Calculated properties

Formula & Symmetry & System & Functional & Remark & ⁹¹Zr anisotropic hyperfine coupling constant b (A∥ = a + 2b) [MHz] \\
\hline
ZrSiO4 & I41/amd & silicon–oxygen divacancy (V_Si–V_O), charge -3, spin 1/2, about Cs symmetry, nucleus: Zr with 7 O at 2.00 to 2.36 Å, 3.71 Å from the atom with the most spin & DD-PBE0 on HSE06 geometries & hardly checked against measurements for such a metal; the orbital term is left out, and may be large; the isotropic part lacks core polarization & -7.67 \\
monoclinic ZrO2 & - & silicon at the zirconium position paired with calcium at the zirconium position (Si_Zr–Ca_Zr), charge -1, spin 1/2, about C1 symmetry, nucleus: Zr with 7 O at 2.07 to 2.28 Å, 2.18 Å from the atom with the most spin & DD-PBE0 on HSE06 geometries & this charge is never the stable one; the isotropic part lacks core polarization & -1.93 \\
HfZrO4 (hafnium zirconium oxide) & Pc & strontium at the hafnium position paired with carbon at the oxygen position (Sr_Hf–C_O), polar orthorhombic phase, Hf and Zr in alternate (001) planes, charge +1, spin 1/2, on the O site with 2 Hf and 2 Zr at a mean 2.19 Å, about C1 symmetry, nucleus: Zr with 7 O at 2.01 to 2.31 Å, 3.26 Å from the atom with the most spin & HSE06 & this charge is never the stable one; the isotropic part lacks core polarization & -2.07 \\